- orthorhombic Al5ZnIr6 in Cmmm: MS-B86bl mean density of states in a window of roughly ±0.4 eV centred on E_F 0.129 states/eV per atom
- trigonal NbSn2TiSe8 in P3m1, -2% biaxial strain parallel to (0001): rVV10 mean density of states in a window of roughly ±0.4 eV centred on E_F 0.370 states/eV per atom, energy difference ΔE with respect to the unstrained lattice 7.598 meV atom⁻¹, average in-plane stress (tensile positive) -2.553 GPa
- tetragonal IrSr2O4 in I4/mmm: r2SCAN+D3(BJ) theoretical band-gap energy 0.00 eV [expt.: IrSr2O4 (I41/acd): band gap = 0.24 eV]
- Ba2Cu2STeF2 in P4mm: r²SCAN m_e* 0.41 mₑ